Computed values

Formula; Case; Functional; Remark; Isotropic ²⁹Si hyperfine coupling a [MHz]; Axial ²⁹Si hyperfine coupling b (A∥ = a + 2b) [MHz]
Si; V_{Si} defect, charge -1, spin 1/2, about C2v symmetry, nucleus: Si with 4 Si at 2.36 to 2.38 Å, 4.05 Å from the atom with the most spin, mean of 2 alike; PBEsol on HSE06 geometries; "not the lowest state that a search found; the ground state is unsure; rough, as it's sensitive to the k-mesh; the isotropic part lacks core polarization"; -12.1; -3.15